Calculated properties

We ran DFT-r2SCAN on Ni substituting for Ti at the unstable stacking fault for 1/2[11̄0] slip on (110) in cubic titanium nitride in Fm3̄m and found that its magnetic moment of Ni at the site nearest the fault plane is 0.89 μ_B and its magnetic moment of Ni far from the fault is 1.46 μ_B. We ran DFT-r2SCAN on vacancy-assisted Ni migration in trigonal tantalum hemicarbide in P3̄m1 (on the Ta sublattice, in a pair with one Ta vacancy) and found that its magnetic moment of Ni in the lowest-energy state is 0.0 μ_B, its defect-induced volume change upon relaxation, lowest-energy state is -6.0 Å^3 and its nearest nickel-carbon separation in the lowest-energy state is 2.06 Å.